| Compound | Space group | System | Theory | Remark | Result |
|---|---|---|---|---|---|
| monoclinic SnSi<sub>6</sub>Ge<sub>7</sub> | C2, No. 5 | +1% (100) biaxial strain | GFN1-xTB (tight binding) | - | E(ε) − E(0) 1.728 meV/atom; half-trace of the in-plane stress tensor (compression negative) 1.157 GPa |
| SnGeBi<sub>4</sub>Te<sub>8</sub> | - | atomically thin sheet, uniaxial strain of +0.75% in the sheet plane, transverse to the shortest primitive vector | PET-MAD-S 1.6 (machine-learned potential) | - | E(ε) − E(0) 0.310 meV/atom; uniaxial stress (tension positive) 0.491 N/m |
| hexagonal Nb<sub>5</sub>N<sub>6</sub> | P6<sub>3</sub>/mcm, No. 193 | -0.8% (10-10) biaxial strain | MACE-MPA-0 (machine-learned potential) | - | E(ε) − E(0) 2.356 meV/atom; half-trace of the in-plane stress tensor (compression negative) -4.213 GPa |
| As4Se3S3 | - | sheet, +1% uniaxial strain along a shortest lattice vector | PET-OMAD-S (machine-learned potential) | doubtful: it relaxed to a cell whose proportions differ from the given one's by over 8% | E(ε) − E(0) 0.138 meV/atom; uniaxial stress (tension positive) 0.091 N/m |
| In3AlAs4 | Cm | -1% biaxial strain in the (001) plane | PBEsol | - | E(ε) − E(0) 1.865 meV/atom; half-trace of the in-plane stress tensor (compression negative) -1.012 GPa |
| monoclinic TiRu<sub>2</sub>IrO<sub>8</sub> | P2/m, No. 10 | -0.8% axial strain in the [100] direction | SevenNet-0 (machine-learned potential) | - | E(ε) − E(0) 0.188 meV/atom; uniaxial stress σ (positive in tension) -0.699 GPa |
| trigonal Se | P3<sub>1</sub>21, No. 152 | +1.5% (0001) biaxial strain | PBEsol+D3(BJ) | - | E(ε) − E(0) 0.968 meV/atom; half-trace of the in-plane stress tensor (compression negative) 0.703 GPa |
| orthorhombic Hf<sub>3</sub>ZrO<sub>8</sub> | Amm2, No. 38 | +1.5% (001) biaxial strain, out-of-plane dimension fixed | PET-OMat-S+D3(BJ) (machine-learned potential) | - | E(ε) − E(0) 9.127 meV/atom; half-trace of the in-plane stress tensor (compression negative) 8.530 GPa |
| trigonal AlBN<sub>2</sub> | P3m1, No. 156 | -1.2% (0001) biaxial strain | MACE-MPA-0 (machine-learned potential) | - | E(ε) − E(0) 4.018 meV/atom; half-trace of the in-plane stress tensor (compression negative) -6.579 GPa |
| orthorhombic CaSn | Cmcm, No. 63 | +1% axial strain in the [001] direction | PET-OMat-S (machine-learned potential) | - | E(ε) − E(0) 0.435 meV/atom; uniaxial stress σ (positive in tension) 0.455 GPa |
| Ge3Si | P63mc | +3% shear strain between [0001] and [1-100] | PBEsol | - | E(ε) − E(0) 2.657 meV/atom; shear component of the stress tensor 1.294 GPa |
| rhombohedral Cd<sub>2</sub>SeTe | R3m, No. 160 | +1% (0001) biaxial strain | PBE | - | E(ε) − E(0) 1.430 meV/atom; half-trace of the in-plane stress tensor (compression negative) 0.686 GPa |
| orthorhombic SrCu<sub>2</sub>O<sub>3</sub> | Cmmm, No. 65 | -1.2% (010) biaxial strain | PET-MAD-S 1.6 (machine-learned potential) | - | E(ε) − E(0) 2.202 meV/atom; half-trace of the in-plane stress tensor (compression negative) -2.259 GPa |
| wurtzite SiGe | - | +1.2% (0001) biaxial strain | MACE-MPA-0 (machine-learned potential) | - | E(ε) − E(0) 3.365 meV/atom; half-trace of the in-plane stress tensor (compression negative) 2.010 GPa |
| CuAu-type CuInSe<sub>2</sub> | - | +2% (001) biaxial strain | r2SCAN | - | E(ε) − E(0) 3.597 meV/atom; half-trace of the in-plane stress tensor (compression negative) 1.229 GPa |
| trigonal Zn<sub>2</sub>SeTe | P3m1, No. 156 | [1-100]–[0001] shear strain: +1.5% | PBEsol | - | E(ε) − E(0) 0.367 meV/atom; shear component of the stress tensor 0.311 GPa |
| tetragonal WCoCuAl | P4mm, No. 99 | -1% axial strain in the [100] direction | EAM (force field) | - | E(ε) − E(0) 0.213 meV/atom; uniaxial stress σ (positive in tension) -0.486 GPa |
| monoclinic ZnWO<sub>4</sub> | P2/c, No. 13 | -1% axial strain in the [010] direction | SevenNet-l3i5+D3(BJ) (machine-learned potential) | - | E(ε) − E(0) 0.479 meV/atom; uniaxial stress σ (positive in tension) -1.361 GPa |
| rutile TiO<sub>2</sub> | P4<sub>2</sub>/mnm, No. 136 | -1% axial strain in the [001] direction | GFN1-xTB (tight binding) | - | E(ε) − E(0) 0.755 meV/atom; uniaxial stress σ (positive in tension) -2.636 GPa |
| hexagonal Ba<sub>2</sub>Cu<sub>2</sub>PSb | P-6m2, No. 187 | +3% (0001) biaxial strain | PET-OMAD-S (machine-learned potential) | - | E(ε) − E(0) 14.46 meV/atom; half-trace of the in-plane stress tensor (compression negative) 3.061 GPa |
| hexagonal Ta<sub>2</sub>NbWC<sub>4</sub> | P-6m2, No. 187 | -1% (0001) biaxial strain | MACE-MPA-0 (machine-learned potential) | - | E(ε) − E(0) 4.238 meV/atom; half-trace of the in-plane stress tensor (compression negative) -6.225 GPa |
| orthorhombic BaPbZr<sub>2</sub>O<sub>6</sub> | Amm2, No. 38 | +2.4% (001) biaxial strain | PBEsol | - | E(ε) − E(0) 14.85 meV/atom; half-trace of the in-plane stress tensor (compression negative) 6.779 GPa |
| In4GaAs3Sb2 | Cm | -1.6% biaxial strain in the (010) plane | PBEsol | - | E(ε) − E(0) 4.811 meV/atom; half-trace of the in-plane stress tensor (compression negative) -1.603 GPa |
| SnGeSb<sub>4</sub>Te<sub>8</sub> | - | atomically thin sheet, +4% in-plane biaxial strain | MACE-MPA-0 (machine-learned potential) | - | E(ε) − E(0) 18.09 meV/atom; avg. in-plane σ<sub>2D</sub> (tension > 0) 2.876 N/m |
| tetragonal AlInSb<sub>2</sub> | P-4m2, No. 115 | -0.75% axial strain in the [001] direction | LDA | - | E(ε) − E(0) 0.249 meV/atom; uniaxial stress σ (positive in tension) -0.331 GPa |
| rhombohedral RuPt | R-3m, No. 166 | -0.5% (0001) biaxial strain | PET-MAD-S 1.6 (machine-learned potential) | - | E(ε) − E(0) 1.251 meV/atom; half-trace of the in-plane stress tensor (compression negative) -2.828 GPa |
| tetragonal AgInSe<sub>2</sub> | P4/nmm, No. 129 | +1.5% (001) biaxial strain | PET-OMAD-S (machine-learned potential) | - | E(ε) − E(0) 3.057 meV/atom; half-trace of the in-plane stress tensor (compression negative) 1.492 GPa |
| cubic Ba<sub>3</sub>SrO<sub>4</sub> | Pm-3m, No. 221 | +3% axial strain in the [001] direction | MACE-MPA-0 (machine-learned potential) | - | E(ε) − E(0) 5.265 meV/atom; uniaxial stress σ (positive in tension) 2.540 GPa |
| ZnTe | F-43m | +3.6% biaxial strain in the (001) plane | PET-OMAD-S (machine-learned potential) | - | E(ε) − E(0) 13.21 meV/atom; half-trace of the in-plane stress tensor (compression negative) 2.005 GPa |
| In4P2AsSb | R3m | +0.8% biaxial strain in the (0001) plane | PET-MAD-S 1.6 (machine-learned potential) | - | E(ε) − E(0) 1.234 meV/atom; half-trace of the in-plane stress tensor (compression negative) 0.867 GPa |
| ZrMoSe4 | - | sheet, +0.5% uniaxial strain in its plane, at right angles to a shortest lattice vector | PET-OMAD-S (machine-learned potential) | - | E(ε) − E(0) 0.165 meV/atom; uniaxial stress (tension positive) 0.306 N/m |
| Ir₂ZnB₂ | I4/mmm, no. 139 | -3.6% biaxial strain in the (001) plane | PBE | doubtful | E(ε) − E(0) 28.37 meV/atom |